Simulation summary

| Crystal | Space group | Case | expt. | Method | Remark | Result |
|---|---|---|---|---|---|---|
| Hf2Zr2S3Se5 | P1, triclinic | neutral V_{S} center (site 2 of 3), 48-atom cell, μ_i = μ_i(pure element) | - | DFT (LDA) | doubtful: it includes the strain energy of another functional's geometry | E_f 3.2 eV |
| Si | C2/m, monoclinic | (110) surface plane, H-terminated 10.8 Å slab | bulk Si (diamond structure, Fd-3m): band gap 1.12 eV | DFT (r2SCAN) | - | calculated band gap 2.1 eV |
| Pd6Ga8Al | R-3, rhombohedral | neutral Ga_{i} center, simulation box of 30 atoms | - | hybrid DFT (HSE06) | - | density of states N(E) averaged over approximately E_F ± 0.4 eV 0.215 states/eV per atom |
| Fe2CoNi | Pmmm, orthorhombic | - | - | hybrid DFT (HSE06) | - | net magnetization 2.1 Bohr magnetons per atom |
| Sc5Pd4Zn | P4/mmm, tetragonal | (110) surface plane, 9.2 Å thin film | - | optPBE-vdW | - | E_vac − E_F 3.8 eV |
| Ta4CoP | P4/mcc | Te substituting for P, 1 in 4 | - | r2SCAN+rVV10 | - | ΔE_sub 3.7 eV |
| BiCrO3 | Pnma, orthorhombic | Sb_{Bi} center, 1 in every 8 substituted | undoped BiCrO3 (C2/c): band gap 2.7 eV (approximate value) | DD-r2SCANH | not the ground state; doubtful: the cells may differ in a second way, such as a distortion that only some of them made, so their differences needn't come from the stated change | calculated largest eigenvalue gap in the neighborhood of the Fermi level 2.726 eV; calculated electronic gap between occupied and empty levels 2.726 eV |
| TiCo2Al3 | P4/mmm, tetragonal | (110) surface plane, 4.0 Å thin film | - | DFT (r2SCAN) | - | avg. NN distance r_NN 2.483 Å; film thickness (nucleus to nucleus) 2.166 Å; min. internuclear distance 2.439 Å |